According to optB88-vdW, a neutral tungsten-site vacancy (site 4 of 4) in rhombohedral ordered W0.8Mo0.2S2 (#160) (45-atom supercell) has a calculated energy gap between occupied and unoccupied states of 0.067 eV. According to HSE06 hybrid DFT, monoclinic Ni2Ge3O8 (#12) has a ΔE_f of -1.60 eV/atom. According to HSE06 hybrid DFT, a neutral copper-site vacancy (4-fold site) in rhombohedral Cu4GaP10 (#160) (30-atom supercell) has a mean density of states in a window of roughly ±0.4 eV centred on E_F of 0.374 states/eV per atom. At the DFT (PBEsol) level, the (001) surface plane of orthorhombic SrLaAu3 (#63) (9.1 Å thick) shows an electron work function of 3.29 eV. At the HISS level, the (100) surface plane of monoclinic FePd6Zn5 (#12) (6.5 Å thick) shows a calculated band gap of 0.00 eV. At the r2SCAN meta-GGA level, the (11-20) surface plane of rhombohedral CoNi3Cu4 (#160) (6.2 Å thick) shows a ⟨d_NN⟩ of 2.398 Å, a separation of the film's two opposite outermost atomic planes of 4.934 Å and a closest atom–atom distance of 2.333 Å. At the HSE06 hybrid DFT level, a slab model of the (10-10) surface of TiNbNi2Zn2 (thickness ≈ 15 Å, Pt substituted for the outermost Ni) shows an electron work function of 4.91 eV. According to MS-PBEl, tetragonal TaRu3Al2 (#123) has a mean density of states in a window of roughly ±0.4 eV centred on E_F of 0.390 states/eV per atom. According to mBJ, M'-yttrium orthotantalate has a median photon energy of the optical transitions of 9.998 eV. At the r²SCAN+D3(BJ) level, a sheet of ZrPt2S2Se4 (Cm) (1 layer) shows a ΔE_f of -0.75 eV/atom. At the r2SCAN meta-GGA level, arsenic at the selenium position (site 2 of 2) in orthorhombic ordered Mg0.5Zn0.5Se (#26) (1-in-16 replacement) shows a substitutional energy of 2.60 eV. According to WC, a neutral chlorine-site vacancy in a sheet of cadmium dichloride (36-atom supercell) has a net spin magnetisation per cell of 1 Bohr magnetons and a highest spin moment of any atom of 0.056 Bohr magnetons.